Calculated properties

According to HSE06, the (100) surface of YTiGe (space group I4/mmm) (6.0 Å film) (remark: doubtful: it includes the strain energy of another functional's geometry) has a surface energy per unit area of 1.7 J/m².